[r2SCAN+rVV10] OsSb2Te (P21/c): magnetic moment = 0.00 μB/atom
[r2SCAN meta-GGA] intermetallic NaPb₃Bi (I4mm, #107): magnetic moment = 0.00 μB/atom
[r2SCAN meta-GGA] LaSb2O4Cl (P4/mmm): magnetic moment = 0.00 μB/atom
[r2SCAN+rVV10] Sc₂PS (R-3m, #166): magnetic moment = 0.00 μB/atom
[r2SCAN+rVV10] Ba₂ZnSi₃ (barium zinc silicide) (P-6m2, #187): magnetic moment = 0.00 μB/atom
[HSE06 hybrid DFT] Na₂CuAlAs₂ (sodium copper aluminum arsenide) (Pmc2₁, #26): magnetic moment = 0.00 μB/atom
[r2SCAN+rVV10] Li4MoO5 (I4): magnetic moment = 0.00 μB/atom
[r2SCAN meta-GGA] LiCaN (lithium calcium nitride) (P4/nmm, #129): magnetic moment = 0.00 μB/atom
[HSE06 hybrid DFT] BaBi2MgO6 (R3): magnetic moment = 0.00 μB/atom
[r2SCAN meta-GGA] Ca₂Ga₂Sb (calcium gallium antimonide) (R-3m, #166): magnetic moment = 0.00 μB/atom
[r2SCAN+rVV10] ZrCl₄ (zirconium chloride) (Pca2₁, #29): magnetic moment = 0.00 μB/atom
[r2SCAN meta-GGA] intermetallic AcPt₂ (P6/mmm, #191) (remark: the magnetic order is undecided): magnetic moment = 0.07 μB/atom
[r2SCAN+rVV10] CsRbCd2F6 (P4/mmm): magnetic moment = 0.00 μB/atom
[r2SCAN meta-GGA] Os₂NaO₅Cl₂ (I4/mmm, #139): magnetic moment = 0.00 μB/atom
[r2SCAN meta-GGA] Sc2O3 (R-3c): magnetic moment = 0.00 μB/atom
[r2SCAN meta-GGA] Ba2ThTeO6 (R-3): magnetic moment = 0.00 μB/atom
[r2SCAN+rVV10] antifluorite Rb2O (Fm-3m): magnetic moment = 0.00 μB/atom
[r2SCAN meta-GGA] intermetallic AgAu (P4/nmm, #129): magnetic moment = 0.00 μB/atom
[r2SCAN meta-GGA] Nb2MoO3 (P4/mmm): magnetic moment = 0.00 μB/atom
[r2SCAN meta-GGA] Sr₂AlNbO₆ (strontium aluminum niobium oxide) (Fm-3m, #225): magnetic moment = 0.00 μB/atom
[r2SCAN+rVV10] NaGe2HO (P-3m1): magnetic moment = 0.00 μB/atom
[r2SCAN meta-GGA] intermetallic MoReBe₄ (F-43m, #216): magnetic moment = 0.00 μB/atom
[r2SCAN meta-GGA] Mg2Sb (F-43m): magnetic moment = 0.00 μB/atom
[HSE06 hybrid DFT] SrSn₂P₂ (strontium tin phosphide) (R-3m, #166): magnetic moment = 0.00 μB/atom